Computed values

RPBE//rev-vdW-DF2 gives the dissociation of adsorbed SiO into adsorbed O and adsorbed Si on the Si-terminated NiSi2(111) surface an Ea from the adsorbed reactant of 1.56 eV and an apparent activation energy relative to the gas-phase reactant of -0.56 eV. optB88-vdW//rev-vdW-DF2 predicts that dissociation of adsorbed SiI2 into SiI* and I* on Si-terminated t-WSi2(112) (tetragonal) (remark: the same calculation in rev-vdW-DF2 missed its lab check; a pose with a barely broken bond is lower; the saddle is mainly another motion than the bond's breaking) has an Ea from the adsorbed reactant of 0.07 eV. r2SCAN+rVV10//rev-vdW-DF2 gives HCN(ads) → CN(ads) + H(ads) on CoAl(110) with mixed Al/Co termination (remark: the same calculation in rev-vdW-DF2 missed its lab check; the slab's lower magnetic state isn't used) an Ea from the adsorbed reactant of 1.04 eV and an apparent activation energy relative to the gas-phase reactant of -1.63 eV. RPBE//rev-vdW-DF2 predicts that dissociation of adsorbed Ta(C2H5)Cl4 into Ta(C2H4)Cl4* and H* on Al-terminated Al3Ta(110) (remark: the barrier may be too low, as DFT didn't follow the whole path) has an Ea from the adsorbed reactant of 0.81 eV. rev-vdW-DF2 predicts that the reaction PH* → H* + P* on Mo/N-terminated β-Mo2N(001) (remark: this method missed its lab check; the program warned about an electronic state; the saddle is mainly another motion than the bond's breaking) has an Ea from the adsorbed reactant of 0.30 eV. r2SCAN+rVV10//rev-vdW-DF2 predicts that CF3C(O)2CHC(CF3)O(ads) → CHC(CF3)O(ads) + CF3C(O)O(ads) on Rh(211) (remark: the same calculation in rev-vdW-DF2 missed its lab check; the slab's lower magnetic state isn't used) has an Ea from the adsorbed reactant of 0.78 eV. rev-vdW-DF2 gives CCCHCHCCC(ads) → CCHCHCC(ads) + C2(ads) on Ru(0001) (remark: this method missed its lab check; the barrier may be too low, as DFT didn't follow the whole path) an Ea from the adsorbed reactant of 1.16 eV. RPBE//rev-vdW-DF2 gives dissociation of adsorbed SiBrCl2 into SiCl2* and Br* on Si-terminated Mo3Si(110) an Ea from the adsorbed reactant of 0.32 eV. RPBE//rev-vdW-DF2 gives Ni(CH3N(CH2)CH2CH2N(CH3)CH3)Cl2* → NiCl2* + CH3N(CH2)CH2CH2N(CH3)CH3* on the Al/Ni-terminated NiAl(110) surface (remark: the barrier may be far too high, as the path may not begin at the reactant's lowest pose) an Ea from the adsorbed reactant of 0.68 eV. r2SCAN+rVV10//rev-vdW-DF2 predicts that the reaction Pt(CH3)(Cp)* → Pt(CH3)* + (Cp)* on Si-terminated PtSi(011) (axes b < a < c) (remark: the same calculation in rev-vdW-DF2 missed its lab check; the surface itself rearranges) has an Ea from the adsorbed reactant of 0.51 eV. rev-vdW-DF2 predicts that the reaction CH3C(O)CH2O* → CH2C(O)CH2O* + H* on Cu(111) (remark: this method missed its lab check) has an Ea from the adsorbed reactant of 1.17 eV. RPBE//rev-vdW-DF2 gives *CH3NHCH2 → *CH3NHCH + *H over Ni(111) an Ea from the adsorbed reactant of 0.62 eV. r2SCAN+rVV10//rev-vdW-DF2 predicts that the reaction CH3NCH* → CH2NCH* + H* on Al/Ir-terminated IrAl(110) (remark: the same calculation in rev-vdW-DF2 missed its lab check) has an Ea from the adsorbed reactant of 1.12 eV. r2SCAN+rVV10//rev-vdW-DF2 predicts that CH3CH2C(ads) → CH3CHC(ads) + H(ads) on hexagonal MoSi2(10-11) (Si termination) (remark: the same calculation in rev-vdW-DF2 missed its lab check) has an Ea from the adsorbed reactant of 0.38 eV. RPBE//rev-vdW-DF2 gives CHCCH(ads) → CHC(ads) + CH(ads) on Ir(111) an Ea from the adsorbed reactant of 1.27 eV. rev-vdW-DF2 predicts that Si(CH3)(CHCH2)* → SiCH3* + CH2CH* on Al-terminated θ-CuAl2(001) (remark: this method missed its lab check) has an Ea from the adsorbed reactant of 0.87 eV. r2SCAN+rVV10//rev-vdW-DF2 predicts that chain-C6(ad) → 2 CCC(ad) on the Al termination of Al3Ti(110) (chain-C6: a chain of bare carbon atoms) (remark: the same calculation in rev-vdW-DF2 missed its lab check; the surface itself rearranges) has an Ea from the adsorbed reactant of 0.30 eV. optB88-vdW//rev-vdW-DF2 predicts that the reaction Ti(Cp)* → Ti(cyclo[CCHCHCHCH])* + H* on Si-terminated C49-TiSi2(021) (axes a < c < b) (remark: the same calculation in rev-vdW-DF2 missed its lab check) has an Ea from the adsorbed reactant of 2.15 eV. r2SCAN+rVV10//rev-vdW-DF2 gives N(CH3)2 ligand loss from Al(N(CH3)2)I* to give AlI* and N(CH3)2* on the Al-terminated γ-TiAl(110) surface (remark: the same calculation in rev-vdW-DF2 missed its lab check; the slab's lower magnetic state isn't used) an Ea from the adsorbed reactant of 1.03 eV. r2SCAN+rVV10//rev-vdW-DF2 gives the reaction CH3CNCH3* → CH3NCCH2* + H* on Al/Sc-terminated Al3Sc(111) (remark: the same calculation in rev-vdW-DF2 missed its lab check) an Ea from the adsorbed reactant of 0.89 eV. r2SCAN+rVV10//rev-vdW-DF2 predicts that cyclo[C(CH2CH3)CH2CH2CH2CH2]* → cyclo[C(CH2CH3)CH2CH2CH2CH]* + H* on δ-Ni2Si(100) with Ni termination, lattice axes ordered b < a < c (remark: the same calculation in rev-vdW-DF2 missed its lab check) has an Ea from the adsorbed reactant of 0.01 eV. optB88-vdW//rev-vdW-DF2 gives the reaction SiN(C(CH3)(NCH3))(CH3)* → Me-amd* + Si* on Sc/Si-terminated ScSi(010) (axes c < a < b) (Me-amd: N,N'-dimethylacetamidinate) (remark: the same calculation in rev-vdW-DF2 missed its lab check; the program warned about an electronic state) an Ea from the adsorbed reactant of 0.07 eV. optB88-vdW//rev-vdW-DF2 predicts that the reaction SiBrN(CH3)2* → N(CH3)2* + SiBr* on Si-terminated NbSi2(10-12) (remark: the same calculation in rev-vdW-DF2 missed its lab check) has an Ea from the adsorbed reactant of 0.41 eV. rev-vdW-DF2 gives the reaction AlH(Cp)* → Al(Cp)* + H* on Al-terminated RuAl(100) (remark: this method missed its lab check) an Ea from the adsorbed reactant of 0.59 eV. RPBE//rev-vdW-DF2 gives IrCl(CO)3_ad → Ir(CO)3_ad + Cl_ad on IrSi (011) (Si-terminated, axes b < a < c) (remark: it probably has a faster way to split) an Ea from the adsorbed reactant of 0.55 eV and an apparent activation energy relative to the gas-phase reactant of -1.03 eV. optB88-vdW//rev-vdW-DF2 gives the reaction Ta((CH3)3CN)(N(CH3)2)2* → Ta((CH3)3CN)(N(CH3)2)* + N(CH3)2* on Si-terminated TaSi2(10-12) (remark: the same calculation in rev-vdW-DF2 missed its lab check; the barrier may be too low, as DFT didn't follow the whole path) an Ea from the adsorbed reactant of 0.04 eV. rev-vdW-DF2 gives *MoOCl3 → *MoCl3 + *O over Mo(321) (remark: this method missed its lab check; it probably has a faster way to split; a reactant or product has no intact minimum; further bonds break past the saddle) an Ea from the adsorbed reactant of 0.52 eV and an apparent activation energy relative to the gas-phase reactant of -5.93 eV. r2SCAN+rVV10//rev-vdW-DF2 gives *CH2C → *CHC + *H over Pt(111) (remark: the same calculation in rev-vdW-DF2 missed its lab check) an Ea from the adsorbed reactant of 1.52 eV. rev-vdW-DF2 predicts that the reaction CH3NCH* → CH3N* + CH* on Co(0001) (remark: this method missed its lab check; the barrier may be too low, as DFT didn't follow the whole path) has an Ea from the adsorbed reactant of 0.90 eV. optB88-vdW//rev-vdW-DF2 predicts that the reaction SiClN(C(CH3)(NCH3))(CH3)* → Me-amd* + SiCl* on Co/Si-terminated CoSi(100) (Me-amd: N,N'-dimethylacetamidinate) (remark: the same calculation in rev-vdW-DF2 missed its lab check) has an Ea from the adsorbed reactant of 0.01 eV. optB88-vdW//rev-vdW-DF2 gives the dissociation of adsorbed SiCl into adsorbed Cl and adsorbed Si on the Si-terminated CoSi2(111) surface (remark: the same calculation in rev-vdW-DF2 missed its lab check) an Ea from the adsorbed reactant of 0.52 eV. optB88-vdW//rev-vdW-DF2 predicts that CH3I(ads) → CH3(ads) + I(ads) on RhAl(110) with mixed Al/Rh termination (remark: the same calculation in rev-vdW-DF2 missed its lab check) has an Ea from the adsorbed reactant of 0.68 eV and an apparent activation energy relative to the gas-phase reactant of -0.24 eV.